Calculated properties

When a Hf atom (bonded to 5 O at 2.00 to 2.63 Å and 1 Hf at 3.24 Å; 1.7 Å from the defect's centre; 1.1 Å into the monoclinic HfO2 from the interface) at an O vacancy (charge 0; 0.7 Å into the monoclinic HfO2 from the interface) in a stack of monoclinic-phase (001) HfO₂ on top of a-SiO₂ is calculated with r2SCAN ΔSCF on HSE06 geometries (remark: atoms' shifts narrowly missed their lab check; one small model of the interface; the frozen core made Hf's shifts 21% too large in test molecules), the ΔE_B(Hf 4f) relative to the same atom in the defect-free system is -0.58 eV.
We ran r2SCAN ΔSCF on HSE06 geometries on a Hf atom (bonded to 5 O at 2.01 to 2.17 Å and 1 Hf at 3.46 Å; 2.0 Å from the defect's centre; 6.7 Å into the amorphous HfO2 from the interface) at an O vacancy (charge 0; 6.6 Å into the amorphous HfO2 from the interface) in a stack of HfO2 on Si(001) (remark: atoms' shifts narrowly missed their lab check; one small model of the interface; a final state kept from drawing electrons into an empty level; the frozen core made Hf's shifts 21% too large in test molecules) and found that its ΔE_B(Hf 4f) relative to the same atom in the defect-free system is -0.33 eV.
When a pair made of a substitutional Sr impurity at the Hf site and a substitutional S impurity at the O site in baddeleyite-type hafnium oxide (charge -2, on the O site with 3 Hf at 2.04 to 2.14 Å, atom: Hf with 6 O at 2.03 to 2.23 Å and 1 S at 2.42 Å, 2.4 Å from the defect) is calculated with PBEsol ΔSCF on r2SCAN geometries (remark: such values missed their lab check, which had only other elements; the frozen core may make Hf's shifts 10 to 20% too large), the Hf 4f core-electron binding energy shift (ΔCEBE) relative to the pristine lattice is -0.68 eV.
When a Hf atom (bonded to 5 O at 2.03 to 2.12 Å and 2 Pt at 2.95 to 3.15 Å; 4.2 Å from the defect's centre; 2.7 Å into the amorphous HfO2 from the electrode's outer plane) at H on O's site (1.9 Å into the amorphous HfO2 from the electrode's outer plane) in a stack of amorphous HfO2 between Pt(111) electrodes is calculated with LAK ΔSCF on r2SCAN geometries (remark: atoms' shifts narrowly missed their lab check; one small model of the interface; the stack has a lower, rebuilt form; includes a wider rearrangement of the stack; atoms move off their sites; the frozen core made Hf's shifts 21% too large in test molecules), the ΔE_B(Hf 4f) relative to the same atom in the defect-free system is 0.24 eV.
We ran PBEsol ΔSCF on HSE06 geometries on a Hf atom (bonded to 7 O at 2.07 to 2.30 Å; 4.0 Å into the amorphous HfO2 from the SiO2/HfO2 interface nearest the channel's upper face) in a stack of HfO2/SiO2 on Si(001) (remark: atoms' shifts narrowly missed their lab check; one small model of the interface; a final state kept from drawing electrons into an empty level; the frozen core made Hf's shifts 21% too large in test molecules) and found that its Hf 4f core-level shift with respect to the mean binding energy in the a-HfO₂ interior is 0.06 eV, its initial-state Hf 4f core-level shift with respect to the average line position inside the a-HfO₂ is 0.07 eV and its electronic relaxation contribution to the Hf 4f BE shift from the average over interior hafnium atoms of the amorphous HfO₂ is -0.01 eV.
We ran PBEsol ΔSCF on HSE06 geometries on a Hf atom (bonded to 6 O at 2.05 to 2.14 Å; 2.3 Å from the defect's centre; 1.2 Å into the amorphous HfO2 from the interface) at an O vacancy (charge +2; 0.7 Å into the amorphous In3GaZn2O8 from the interface) in a stack of all-amorphous HfO₂-on-In₃GaZn₂O₈ stack (remark: atoms' shifts narrowly missed their lab check; one small model of the interface; the frozen core made Hf's shifts 21% too large in test molecules) and found that its ΔE_B(Hf 4f) relative to the same atom in the defect-free system is 0.42 eV, its initial-state Hf 4f binding energy shift relative to the same atom in the defect-free structure is 0.42 eV and its core-hole screening contribution to the Hf 4f shift with respect to the same atom in the absence of the defect is 0.00 eV.
When a Hf atom (bonded to 4 O at 2.07 to 2.12 Å and 3 N at 2.42 to 2.61 Å; 2.6 Å from the defect's centre; 0.8 Å into the amorphous HfO2 from the interface at the N face (000-1) of GaN) at an N dangling bond (backed by three Ga) (charge -1; 0.9 Å into the GaN from the interface at the N face (000-1) of GaN) in a stack of HfO₂/GaN(0001) is calculated with HSE06 ΔSCF (remark: atoms' shifts narrowly missed their lab check; one small model of the interface; the frozen core made Hf's shifts 21% too large in test molecules), the Hf 4f chemical shift from the average binding energy in the bulk-like region of the amorphous HfO₂ in the absence of the defect is -0.01 eV.
We ran r2SCAN ΔSCF on HSE06 geometries on a Hf atom (bonded to 6 O at 2.02 to 2.22 Å and 1 H at 2.20 Å; bonded to the added H; 3.4 Å into the amorphous Hf0.5Zr0.5O2 from the interface) at interstitial H (charge -2; spin moment 1 μB; 4.5 Å into the amorphous Hf0.5Zr0.5O2 from the interface) in a stack of all-amorphous Hf₀.₅Zr₀.₅O₂-on-SiO₂ stack (remark: atoms' shifts narrowly missed their lab check; one small model of the interface; the mean of any spin-split line; includes a wider rearrangement of the stack; includes a move of the unpaired electrons, which photoemission may not show; the frozen core made Hf's shifts 21% too large in test molecules) and found that its ΔE_B(Hf 4f) relative to the same atom in the defect-free system is -0.88 eV.
When a Hf atom (bonded to 6 O at 2.01 to 2.31 Å and 2 F at 2.24 to 2.52 Å; bonded to the added F; 0.2 Å into the amorphous HfO2 from the interface) at an O vacancy with added 2 F (charge 0; 1.4 Å into the amorphous HfO2 from the interface) in a stack of all-amorphous HfO₂-on-InGa₃Zn₂O₈ stack is calculated with r2SCAN ΔSCF on HSE06 geometries (remark: atoms' shifts narrowly missed their lab check; one small model of the interface; includes a wider rearrangement of the stack; the frozen core made Hf's shifts 21% too large in test molecules), the ΔE_B(Hf 4f) relative to the same atom in the defect-free system is 0.30 eV.